the (110) Au$_{4}$TiMg surface [P4/mmm] (9.6 Å thin film) was studied in HSE12s, where its density of states within about 0.2 eV of the Fermi level equals 0.453 states/eV per atom.
A neutral N monovacancy (VN) (site 2 of 3) in Nb$_{2}$ZrN$_{3}$ [P-6m2] (cell size N$_{atoms}$ = 48) was studied in r²SCAN, where its density of states within about 0.4 eV of the Fermi level equals 0.357 states/eV per atom.
Al$_{2}$InBN$_{4}$ [P-42m] was studied in HSE, where its calculated widest gap near the Fermi level equals 3.340 eV and its calculated gap between filled and empty levels equals 3.340 eV.
MoTi$_{4}$HfN$_{6}$ [C2/m] was studied in GGA-PBEsol, where its volume equals 9.8 Å³/atom.